Relaxed structures from a DFT study of N on Ge's site next to interstitial F in Ge (Fd-3m); at the measured lattice

They can include metastable forms, forms that only their symmetry keeps from distorting, and reference structures, such as a clean host or a free molecule. Many lattices were held, and may come from another functional. Learned potentials proposed many of the starting structures, and made any amorphous part.

A supercell with the defect (1 F, 63 Ge and 1 N atoms), relaxed in r2SCAN:
65
Lattice="-11.3141 0.0001 0 -0.0001 11.3155 0 0 0 -11.3156" pbc="T T T"
Ge -2.052 9.278 -10.947
Ge -4.977 0.709 -10.606
Ge -2.112 3.507 -10.627
Ge -7.672 3.653 -10.564
Ge -10.612 6.346 -10.611
Ge -4.939 6.379 -10.613
Ge -7.818 9.224 -10.601
Ge -10.23 0.986 -10.372
Ge -0.687 7.883 -9.33
Ge -3.454 10.621 -9.321
Ge -6.329 2.149 -9.166
Ge -0.696 2.146 -9.169
Ge -3.521 4.949 -9.221
Ge -9.179 4.986 -9.169
Ge -6.381 7.787 -9.223
Ge -9.068 10.647 -9.049
Ge -2.098 6.401 -7.854
Ge -2.106 0.682 -7.801
Ge -10.577 3.546 -7.756
Ge -4.912 3.553 -7.761
Ge -7.775 6.4 -7.758
Ge -10.622 9.224 -7.799
Ge -4.922 9.198 -7.849
Ge -7.688 0.753 -7.672
Ge -3.513 2.099 -6.372
Ge -6.372 4.947 -6.366
Ge -0.712 4.95 -6.37
Ge -9.221 7.803 -6.367
Ge -3.558 7.751 -6.424
Ge -0.724 10.594 -6.352
Ge -9.181 2.136 -6.314
Ge -6.321 10.591 -6.323
Ge -10.613 6.359 -4.957
Ge -4.967 6.355 -4.964
Ge -2.175 9.148 -4.99
Ge -10.616 0.7 -4.939
Ge -4.939 0.716 -4.936
Ge -2.105 3.466 -4.907
Ge -7.774 3.559 -4.911
Ge -7.857 9.213 -4.899
Ge -3.56 4.903 -3.56
Ge -0.77 7.736 -3.577
Ge -6.417 7.761 -3.554
Ge -3.579 10.556 -3.567
Ge -6.378 2.101 -3.521
Ge -9.219 4.959 -3.515
Ge -0.715 1.993 -3.424
Ge -9.33 10.602 -3.418
Ge -2.167 6.324 -2.152
Ge -7.811 0.712 -2.094
Ge -10.614 3.517 -2.099
Ge -4.914 3.472 -2.113
Ge -7.855 6.423 -2.096
Ge -5.002 9.161 -2.147
Ge -2.066 0.336 -2.021
Ge -11 9.271 -2.016
N -1.375 9.976 -1.317
Ge -3.57 7.754 -0.751
Ge -3.459 1.998 -0.698
Ge -9.034 2.296 -0.69
Ge -0.723 4.947 -0.722
Ge -6.321 5.002 -0.73
Ge -9.337 7.888 -0.687
Ge -6.382 10.604 -0.713
F -10.776 11.152 -0.319

A supercell with the defect (1 F, 63 Ge and 1 N atoms), relaxed in HSE06:
65
Lattice="-11.3141 0.0001 0 -0.0001 11.3155 0 0 0 -11.3156" pbc="T T T"
Ge -2.054 9.277 -10.956
Ge -4.976 0.708 -10.603
Ge -2.114 3.503 -10.628
Ge -7.668 3.659 -10.562
Ge -10.612 6.349 -10.607
Ge -4.938 6.377 -10.611
Ge -7.82 9.221 -10.604
Ge -10.224 0.991 -10.375
Ge -0.694 7.884 -9.331
Ge -3.455 10.615 -9.324
Ge -6.331 2.149 -9.167
Ge -0.698 2.143 -9.172
Ge -3.522 4.944 -9.221
Ge -9.18 4.985 -9.168
Ge -6.382 7.785 -9.225
Ge -9.068 10.644 -9.052
Ge -2.101 6.397 -7.854
Ge -4.926 9.197 -7.85
Ge -2.109 0.68 -7.802
Ge -10.583 3.544 -7.757
Ge -4.914 3.551 -7.759
Ge -7.776 6.397 -7.757
Ge -10.623 9.221 -7.799
Ge -7.691 0.752 -7.674
Ge -3.514 2.099 -6.371
Ge -0.714 4.948 -6.366
Ge -6.368 4.95 -6.364
Ge -9.221 7.801 -6.367
Ge -3.559 7.751 -6.428
Ge -0.723 10.596 -6.355
Ge -9.183 2.136 -6.318
Ge -6.325 10.589 -6.323
Ge -10.614 6.36 -4.955
Ge -4.963 6.358 -4.957
Ge -2.175 9.147 -4.995
Ge -10.615 0.7 -4.94
Ge -4.94 0.711 -4.938
Ge -2.105 3.46 -4.901
Ge -7.774 3.557 -4.914
Ge -7.862 9.212 -4.894
Ge -3.557 4.901 -3.556
Ge -0.772 7.737 -3.576
Ge -6.418 7.764 -3.552
Ge -3.579 10.551 -3.569
Ge -6.375 2.1 -3.527
Ge -9.216 4.958 -3.519
Ge -0.712 1.988 -3.419
Ge -9.335 10.604 -3.413
Ge -7.81 0.714 -2.095
Ge -10.612 3.52 -2.098
Ge -4.914 3.467 -2.113
Ge -2.166 6.322 -2.148
Ge -7.858 6.424 -2.097
Ge -5.005 9.163 -2.143
Ge -2.061 0.323 -2.021
Ge -11.014 9.278 -2.011
N -1.356 9.997 -1.292
Ge -3.573 7.752 -0.752
Ge -3.456 1.989 -0.702
Ge -9.027 2.305 -0.691
Ge -0.719 4.948 -0.717
Ge -6.318 5.005 -0.731
Ge -9.345 7.891 -0.692
Ge -6.382 10.607 -0.711
F -10.755 11.186 -0.338

A supercell with the defect (1 F, 63 Ge and 1 N atoms), relaxed in PBEsol:
65
Lattice="-11.3141 0.0001 0 -0.0001 11.3155 0 0 0 -11.3156" pbc="T T T"
Ge -2.048 9.27 -10.928
Ge -4.972 0.706 -10.602
Ge -2.111 3.504 -10.62
Ge -10.607 6.342 -10.604
Ge -4.937 6.374 -10.611
Ge -7.809 9.21 -10.61
Ge -7.649 3.669 -10.549
Ge -10.246 1.018 -10.411
Ge -0.689 7.873 -9.32
Ge -3.448 10.621 -9.316
Ge -6.328 2.141 -9.161
Ge -0.692 2.155 -9.156
Ge -3.527 4.94 -9.219
Ge -9.177 4.983 -9.159
Ge -6.376 7.78 -9.221
Ge -9.107 10.633 -9.102
Ge -2.103 6.389 -7.85
Ge -2.101 0.681 -7.794
Ge -4.911 3.544 -7.753
Ge -7.772 6.398 -7.752
Ge -10.624 9.217 -7.795
Ge -4.923 9.198 -7.849
Ge -7.723 0.741 -7.702
Ge -10.578 3.548 -7.742
Ge -3.507 2.099 -6.364
Ge -6.365 4.947 -6.362
Ge -0.716 4.949 -6.358
Ge -9.214 7.804 -6.363
Ge -3.557 7.75 -6.426
Ge -9.184 2.129 -6.312
Ge -6.341 10.587 -6.338
Ge -0.719 10.592 -6.345
Ge -10.607 6.358 -4.956
Ge -4.958 6.355 -4.957
Ge -2.171 9.141 -4.987
Ge -10.613 0.696 -4.928
Ge -4.946 0.708 -4.948
Ge -2.1 3.456 -4.889
Ge -7.768 3.551 -4.913
Ge -7.858 9.212 -4.887
Ge -3.553 4.902 -3.55
Ge -0.763 7.732 -3.571
Ge -3.58 10.55 -3.569
Ge -6.368 2.098 -3.525
Ge -9.214 4.952 -3.521
Ge -6.411 7.76 -3.549
Ge -0.714 1.982 -3.403
Ge -9.329 10.598 -3.401
Ge -7.801 0.713 -2.092
Ge -10.604 3.516 -2.095
Ge -4.905 3.462 -2.109
Ge -2.16 6.322 -2.139
Ge -7.854 6.417 -2.101
Ge -4.995 9.157 -2.138
Ge -2.058 0.315 -2.008
Ge -11.001 9.265 -2.002
N -1.391 9.935 -1.316
Ge -3.446 1.988 -0.697
Ge -8.996 2.323 -0.694
Ge -0.713 4.943 -0.714
Ge -6.31 5.004 -0.735
Ge -3.564 7.752 -0.74
Ge -9.33 7.879 -0.691
Ge -6.373 10.604 -0.712
F -10.924 0.083 -0.482

A supercell with the defect (1 F, 63 Ge and 1 N atoms), relaxed in RPBE:
65
Lattice="-11.3141 0.0001 0 -0.0001 11.3155 0 0 0 -11.3156" pbc="T T T"
Ge -2.04 9.267 -10.911
Ge -4.968 0.705 -10.601
Ge -2.106 3.5 -10.619
Ge -10.602 6.339 -10.601
Ge -4.935 6.373 -10.61
Ge -7.806 9.203 -10.619
Ge -7.631 3.675 -10.544
Ge -10.26 1.048 -10.406
Ge -0.688 7.865 -9.312
Ge -3.443 10.619 -9.312
Ge -6.325 2.135 -9.155
Ge -3.528 4.932 -9.222
Ge -9.172 4.98 -9.155
Ge -6.375 7.78 -9.221
Ge -0.69 2.174 -9.129
Ge -9.132 10.62 -9.131
Ge -2.105 6.384 -7.853
Ge -4.922 9.202 -7.852
Ge -2.096 0.679 -7.79
Ge -10.626 9.213 -7.791
Ge -7.742 0.73 -7.721
Ge -4.907 3.54 -7.748
Ge -10.576 3.563 -7.722
Ge -7.768 6.399 -7.749
Ge -3.501 2.098 -6.361
Ge -6.363 4.945 -6.36
Ge -3.559 7.747 -6.43
Ge -9.209 7.807 -6.361
Ge -9.182 2.124 -6.312
Ge -0.722 4.956 -6.349
Ge -6.351 10.584 -6.348
Ge -0.718 10.589 -6.339
Ge -4.949 0.705 -4.957
Ge -10.601 6.357 -4.958
Ge -4.955 6.353 -4.955
Ge -2.171 9.134 -4.989
Ge -10.611 0.696 -4.925
Ge -7.763 3.545 -4.914
Ge -2.092 3.453 -4.884
Ge -7.854 9.215 -4.883
Ge -0.758 7.722 -3.575
Ge -3.583 10.548 -3.576
Ge -6.363 2.092 -3.524
Ge -9.214 4.944 -3.524
Ge -3.55 4.899 -3.549
Ge -6.408 7.758 -3.548
Ge -0.713 1.98 -3.398
Ge -9.326 10.595 -3.398
Ge -7.796 0.708 -2.091
Ge -10.599 3.511 -2.091
Ge -4.897 3.454 -2.107
Ge -2.156 6.318 -2.136
Ge -7.852 6.409 -2.106
Ge -4.988 9.152 -2.136
Ge -2.054 0.317 -2.012
Ge -10.987 9.251 -2.012
N -1.397 9.909 -1.327
Ge -3.437 1.98 -0.698
Ge -8.979 2.328 -0.692
Ge -0.709 4.941 -0.711
Ge -6.3 5.005 -0.746
Ge -3.556 7.751 -0.73
Ge -9.324 7.869 -0.697
Ge -6.366 10.6 -0.712
F -11.069 0.238 -0.507
